Simulation summary

According to RPBE at r²SCAN's lattice, the complex formed by a substitutional N impurity at the O site and a substitutional Ta impurity at the Hf site in HfZrO$_4$ (Pc, monoclinic) (polar orthorhombic phase, Hf and Zr in alternate (001) planes, charge +2, at a 3-fold site of O, C1 symmetry, local vibrational mode: the only one) (remark: its lab check passed, but had no case like this; may lie within the host's longitudinal optical band) has a harm. freq. of 795 cm⁻¹.